Computed values

Task: estimate the r2SCAN+rVV10 result for the band of the bend of OH bonded to two Hf (the higher in wavenumber of 2 such; 3 modes per cell) at the reacting site before the step N-H* + MoO2Cl2 → N-MoO2Cl* + HCl on aminated monoclinic-phase HfO$_{2}$(001) surface with 3.8 nm⁻² bridging NH$_{2}$ plus 3.8 nm⁻² bridging OH (1.1 nm² cell) (remark: such values missed their lab check in r2SCAN+rVV10).
Answer: harmonic wavenumber (intensity-weighted mean) 1212 cm-1 and harmonic wavenumber with D in place of H 874 cm-1

Task: estimate the CCSD(T)//ωB97X-D3(BJ) result for the gas-phase oxidative addition Pt(CH3)2(CO)2 + CH3OH → PtH(CH3O)(CH3)2(CO)2 (remark: the same calculation in ωB97M-V missed its lab check on activation energies; its basis overbinds saddles with such heavy atoms, so the barrier is probably too low).
Answer: activation enthalpy at 298 K (from separated reactants, singlet path) 265.2 kJ/mol

Task: estimate the PBEsol result for the polar Pca2₁ phase of Hf$_{0.5}$Zr$_{0.5}$O$_{2}$ with 12.5 cat.% Sc and compensating vacancies on 3.12% of O sites ((001) film at +2% biaxial strain, one quasi-random Hf14Zr14Sc4O62 cell, lowest unconstrained path found for polarization reversal in 32 formula units) (remark: not checked against measurements).
Answer: switching barrier 18.6 meV per formula unit

Task: estimate the HSE06 result for an Ag-for-Si substitution (Ag$_{Si}$) in zinc-blende Si$_{0.5}$Ge$_{0.5}$ (F$\bar{4}$3m) (an ordered alloy, charge +1, spin 1, about Cs symmetry, nucleus: Ge with 4 Si at 2.40 Å, 3.84 Å from the atom with the most spin, mean of 2 alike) (remark: the isotropic part lacks core polarization).
Answer: isotropic ⁷³Ge hyperfine coupling a -3.63 MHz and axial ⁷³Ge hyperfine coupling b (A∥ = a + 2b) -1.11 MHz

Task: estimate the r2SCAN with HSE06 band edges result for interstitial Cu in cubic La2O3 (Ia-3) (remark: a lower state may be missing; the carriers may be the host's own).
Answer: zero phonon line (electron capture at charge +2) 3.81 eV, relaxation energy (electron capture at charge +2) 0.98 eV, mean phonon energy (electron capture at charge +2) 54 meV, lower bound on the Huang Rhys factor (electron capture at charge +2) 18.1, classical barrier to nonradiative capture (electron capture at charge +2) 2.05 eV and emission width at 300 K (electron capture at charge +2) 0.61 eV

Q: What does harmonic transition-state theory on r2SCAN+rVV10//rev-vdW-DF2 give for CO loss from Rh(CH$_{2}$CHCH$_{2}$)(CO)$_{2}$* to give Rh(CH$_{2}$CHCH$_{2}$)(CO)* and CO* on Rh(211) with a pre-existing adlayer of 7.5 CO per nm² (1.07 nm² cell) (remark: the same calculation in rev-vdW-DF2 missed its lab check on clean surfaces' barriers; the layer rearranges into a higher form than its reference, and a lower one may exist; the slab's lower magnetic state isn't used; may be too fast, as any rise to the separated fragments isn't counted)?
A: The log10 of the forward rate constant in s⁻¹ (200 °C) is 8.0, the log10 of the forward rate constant in s⁻¹ (300 °C) is 8.9 and the log10 of the forward rate constant in s⁻¹ (400 °C) is 9.5.

Q: What does DD-RSH-CAM give for interstitial K in wurtzite BeO (P63mc) (remark: a lower state may be missing; the carriers may be the host's own; the guest may have taken a host atom's site; this method missed its lab check on levels)?
A: The emission width at 300 K (hole capture at charge 0) is 1.17 eV.

Q: What does PBEsol on HSE06 geometries give for a Si dangling bond (backed by one Ge, one O and one Si) with added S (charge +1; at the Si0.75Ge0.25/SiO2 interface at the channel's upper face; nearest its centre are S at 1.0 Å, Si at 1.0 Å and O at 2.3 Å) in a stack of HfO$_{2}$/SiO$_{2}$ gate stack on Si$_{0.75}$Ge$_{0.25}$(001) biaxially strained to Si (remark: atoms' shifts narrowly missed their lab check; one small model of the interface; the alloy is an ordered stand-in; the defect has rebonded away from its first site)?
A: The initial-state Si 2p binding-energy shift caused by the defect (one atom 3.3 Å from the defect's centre) is 0.90 eV, the initial-state Si 2p binding-energy shift caused by the defect (one atom 3.5 Å from the defect's centre) is 0.92 eV, the initial-state O 1s binding-energy shift caused by the defect (one atom 3.7 Å from the defect's centre) is 0.15 eV, the initial-state O 1s binding-energy shift caused by the defect (one atom 3.8 Å from the defect's centre) is 0.49 eV, the initial-state Si 2p binding-energy shift caused by the defect (one atom 3.9 Å from the defect's centre, the lower in value of 2 sorts there) is 0.08 eV and the initial-state Si 2p binding-energy shift caused by the defect (mean over 2 atoms 3.9 Å from the defect's centre, the higher in value of 2 sorts there) is 0.29 eV.

Q: What does HSE06 give for a Mn-for-Al substitution (Mn$_{Al}$) in w-AlN (charge -1, spin 5/2, about C3v symmetry, nucleus: N with 3 Al at 1.84 to 1.85 Å and 1 Mn at 2.06 Å, 2.06 Å from the atom with the most spin, mean of 3 alike)?
A: The net p spin on the atom (in its PAW sphere) is 0.022 electrons.

Q: What does r2SCAN give for a (110) slab of HfSi$_{2}$ (Cmcm) (C49 structure, axes c < a < b, 17.7 Å slab, cut between atomic planes 0.70 Å apart, with Si outermost on both sides, reconstructed in a cell of 3.64 × 15.05 Å, on one of the slab's two faces, for the Si atom 1.45 Å below the outermost atom) (remark: r2SCAN probably overstates the clean faces' magnetism; may depend on the slab's thickness; the slab may have begun to change phase, so it may depend on the thickness)?
A: The Bader charge is -0.59 e, the shortest Si-Si distance is 2.366 Å and the atomic magnetic moment is 0.00 μB.

Task: estimate the DD-r2SCAN result for Pt on a lattice site next to a C interstitial defect (Pt$_{Si}$–C$_{i}$) in diamond cubic Si (Fd$\bar{3}$m) (in its lowest form at each charge).
Answer: relaxation volume (charge -1, Fermi level at the valence band top) 0.7 Å³, relaxation volume (charge -1, Fermi level at the conduction band bottom) 3.4 Å³, slope of the formation energy with tensile biaxial strain in the (001) plane (charge -1, Fermi level at the valence band top, minimum over orientations) -144 meV/%, slope of the formation energy with tensile biaxial strain in the (001) plane (charge -1, Fermi level at the valence band top, maximum over orientations) 272 meV/%, slope of the formation energy with tensile strain under uniaxial stress along [110] (charge -1, Fermi level at the valence band top, minimum over orientations) -111 meV/% and slope of the formation energy with tensile strain under uniaxial stress along [110] (charge -1, Fermi level at the valence band top, maximum over orientations) 141 meV/%

Q: What does PBE0-D3(BJ) on r2SCAN+rVV10 geometries give for the reaction Si-O + H2 → Si-H + H-O of one molecule with one Si-O bond in amorphous Si4O5N2 (at one 1.63 Å bond picked as typical, with the attacked Si bonded to 2 O and 2 N, and the leaving O to 2 Si at an angle of 152° to the bond) (remark: barely checked against measurements; a learned potential made the glass; probably about 0.2 eV too low, to judge by coupled cluster on molecules; the highest of 2 saddles)?
A: The transition-state energy (relative to the free gas and the empty glass) is 2.63 eV and the activation barrier (from the molecule's lowest state beside the bond) is 2.80 eV.

Task: estimate the rev-vdW-DF2 result for an adatom of nitrogen on the NbSi$_{2}$(10$\bar{1}$2) surface terminated by silicon atoms (the most weakly bound atom of an adsorbed layer of 4.9 N atoms/nm² (5 per cell), with the others left on the surface, most stable site).
Answer: height of N above the clean surface's top atoms 0.19 Å, distance from N to the nearest Si 1.73 Å, distance from N to the nearest Nb 2.26 Å, distance from N to the nearest other N of the layer 2.56 Å and Bader charge of N -2.08 e

Task: estimate the PBEsol on r2SCAN geometries result for Zn dissolved in B$_{2}$Hf (P6/mmm) (rich limits set by the pure elements or spontaneous vacancies, ignoring other compounds) (remark: not checked against measurements; may not be converged with the cell's size; this route is in doubt).
Answer: equilibrium activation energy of diffusion as an interstitial, from its most stable site (Hf-rich) 10.31 eV and equilibrium activation energy of diffusion as an interstitial, from its most stable site (B-rich) 10.32 eV

Q: What does r2SCAN ΔSCF give for an O atom (bonded to 2 Si at 1.61 to 1.66 Å with an angle of 138°; 2.4 Å from the defect's centre; 3.7 Å into the amorphous SiO2 from the electrode's outer plane) at an O vacancy (1.9 Å into the amorphous SiO2 from the electrode's outer plane) in a stack of amorphous SiO2 between TiN(001) electrodes with 1.7 more O per nm² (remark: atoms' shifts narrowly missed their lab check; one small model of the interface)?
A: The core-level O 1s binding-energy shift (relative to the same atom without the defect) is -0.83 eV.

Task: estimate the CCSD(T)//ωB97X-D3(BJ) result for the gas-phase abstraction CrO2Cl2 + SiH3 → CrO2Cl + SiH3Cl (remark: the same calculation in ωB97M-V missed its lab check on activation energies; its basis overbinds saddles with such heavy atoms, so the barrier is probably too low).
Answer: activation enthalpy at 298 K (from separated reactants, doublet path) 9.6 kJ/mol

Q: What does RPBE//rev-vdW-DF2 give for adsorbed CH$_{3}$CCH$_{2}$ on θ-CuAl$_{2}$(101) with mixed Al/Cu termination (remark: the same calculation in rev-vdW-DF2 missed its lab check)?
A: The formation energy (against CH4(g) and H2(g)) is 3.44 eV.

Q: What does r2SCAN+rVV10 give for the reaction W-O + H2S → W-SH + H-O of one molecule with one W-O bond in vitreous WO$_{3}$ (at one 1.94 Å bond picked for a low transition state, with the attacked W bonded to 5 O, and the leaving O to 2 W at an angle of 105° to the bond) (remark: barely checked against measurements; a learned potential made the glass; other bonds change too; its cells are open ones, with large voids; probably about 0.2 eV too low, to judge by coupled cluster on molecules; the search is unsure in glasses with a metal; the attacked bond doesn't fully break)?
A: The activation barrier (from the molecule's lowest state beside the bond) is 0.71 eV.

Task: estimate the harmonic transition-state theory on r2SCAN+rVV10//rev-vdW-DF2 result for the reaction SiH3Cl* → SiH3* + Cl* on Si-terminated CoSi2(111) precovered with 3.6 CO per nm² (1.12 nm² cell) (remark: the same calculation in rev-vdW-DF2 missed its lab check on clean surfaces' barriers).
Answer: log10 of the forward rate constant in s⁻¹ (200 °C) 3.0, log10 of the forward rate constant in s⁻¹ (300 °C) 4.4, log10 of the forward rate constant in s⁻¹ (400 °C) 5.5, log10 of the backward rate constant in s⁻¹ (300 °C, per site at unit coverages) 0.7 and log10 of the reaction probability per collision from the gas (300 °C, if the layer doesn't block it) -7.6

Q: What does LAK on r2SCAN geometries give for an O atom (bonded to 2 In, 1 Ga and 1 Zn at 1.84 to 2.20 Å) in amorphous In-Ga-Zn oxide (In:Ga:Zn = 3:2:1) (defect-free, quenched sample 5) (remark: such values missed their lab check; a learned potential made the glass)?
A: The quadrupole coupling C_Q of ¹⁷O is 2.11 MHz.

Task: estimate the DD-r2SCAN result for a N interstitial defect (N$_{i}$) in cubic In$_{2}$O$_{3}$ (net spin 1 μB at charge +4 and 0 μB at charge +3, in a metastable form at charge +3) (remark: the same atoms are lower as another defect; the host also self-traps holes; such values missed their lab check).
Answer: vertical photoionization energy (hole release from charge +4) 2.78 eV

Q: What does PBEsol give for a monolayer of TiOBr$_{2}$ isostructural with NbOI$_{2}$ (in a form with the cell's two metals shifted opposite ways, on its own relaxed lattice) (remark: not checked against measurements)?
A: The energy relative to the polar form is 5.33 meV per 8-atom cell.

Q: What does binary-encounter-Bethe (BEB) theory on G0W0 levels//ωB97X-D3(BJ) give for gaseous Mg(NEtMe)2 (name: bis(ethylmethylamido)magnesium) (remark: this method missed its lab check)?
A: The peak total electron-impact ionization cross section is 26.6 Å².

Q: What does HSE06 give for a Be-for-Ga substitution next to a Zn-for-Ga substitution (Be$_{Ga}$–Zn$_{Ga}$) in monoclinic Ga$_{2}$O$_{3}$ (in its lowest form at each charge) (remark: the pair may not be bound; not checked against measurements)?
A: The relaxation volume (charge -2, Fermi level at the valence band top) is -2.2 Å³, the relaxation volume (charge -2, Fermi level at the conduction band bottom) is -17.0 Å³, the slope of the formation energy with tensile biaxial strain in the (001) plane (charge -2, Fermi level at the valence band top) is 29 meV/% and the slope of the formation energy with tensile strain under uniaxial stress along [100] (charge -2, Fermi level at the valence band top) is -9 meV/%.

Q: What does HISS give for a Sn-for-Ga substitution next to a F interstitial defect (Sn$_{Ga}$–F$_{i}$) in GaInO$_{4}$Zn (P2/m) (with its cations ordered, net spin 1 μB at charge +1 and 0 μB at charge 0) (remark: one vibration describes it poorly; from an extrapolated curve; such barriers missed their lab check, and real ones can be far lower)?
A: The Marcus capture barrier (electron capture at charge +1) is 0.19 eV, the classical capture barrier from the configuration-coordinate curves (hole capture at charge 0) is 0.04 eV and the Marcus capture barrier (hole capture at charge 0) is 0.06 eV.

Q: What does RPBE//rev-vdW-DF2 give for the reaction Rh(CO)* → Rh* + CO* on Si-terminated MnP-type RhSi(011) (axes b < a < c) precovered with 2.5 Cl per nm² (1.58 nm² cell) (remark: this method puts whole depositions too far uphill)?
A: The reaction energy (each species adsorbed separately) is 0.84 eV.

Task: estimate the r2SCAN-D4//ωB97X-D3(BJ) result for the gas-phase dissociative ionization e⁻ + Y(OH)(OiPr)2 → Y(OiPr)2⁺ + OH + 2 e⁻ (remark: not checked against measurements).
Answer: thermochemical threshold energy at 0 K 10.37 eV

Q: What does RPBE//rev-vdW-DF2 give for the reaction Mo(CH2CHCH2)Cp(CO)2* → Mo(CH2CHCH2)(CO)2* + (Cp)* on Mo(321) precovered with 10.8 NH per nm² (1.67 nm² cell) (remark: an adsorbed state may be short-lived; it may split as it lands; the path may rise further; only an estimate, as no saddle converged; the reactant is unbound in this method, so this means little)?
A: The activation barrier from the adsorbed reactant is 2.80 eV.

Q: What does rev-vdW-DF2 give for the reaction Ru(dmbd)(CO)3* → Ru(CH3C(CH2)C(CH2)CH2)(CO)3* + H* on Al-terminated RuAl(100) precovered with 1.9 CH3CH(CH2)CH3 per nm² (1.61 nm² cell, dmbd: 2,3-dimethylbutadiene) (remark: this method missed its lab check on clean surfaces' barriers; DFT didn't follow the whole path)?
A: The activation barrier from the adsorbed reactant is 1.27 eV.

Task: estimate the RPBE//rev-vdW-DF2 result for the reaction Sc(Me-amd)Cp2* → Sc(CH3NC(CH3)NCH2)Cp2* + H* on Sc/Si-terminated ScSi(010) (axes c < a < b) (Me-amd: N,N'-dimethylacetamidinate) (remark: this method puts whole depositions too far uphill; an adsorbate's ring lies on the surface, and has nearly left its metal).
Answer: reaction energy (each species adsorbed separately) -0.18 eV

Task: estimate the r2SCAN+rVV10 on r2SCAN geometries result for interstitial Al in amorphous Hf$_{2}$Si$_{2}$O$_{5}$N$_{2}$ (charge +3, Fermi level at mid-gap, mean over cells' lowest sites) (remark: not checked against measurements; a learned potential made the glass).
Answer: solution energy (against bulk Al) -2.16 eV and solution energy (against a free Al atom) -5.90 eV

Q: What does rev-vdW-DF2 with HSE06 band edges give for In on Bi's site in rhombohedral Bi2Se3 (R-3m) (with the pure elements as reservoirs) (remark: not checked against measurements)?
A: The formation energy with Fermi level in mid gap is -0.20 eV and the most stable charge with Fermi level in mid gap is 0.00 e.